| Compound | System | Functional | Remark | Segregation energy from the same sort of site in bulk RuAl (negative if bound) (most stable site) [eV] |
|---|---|---|---|---|
| substitutional Al on the Ru site of the Σ9(221)[1-10] symmetric tilt grain boundary in CsCl-type RuAl | boundary loaded with 1.25 solute atoms per nm² | RPBE | not checked against measurements | -0.85 |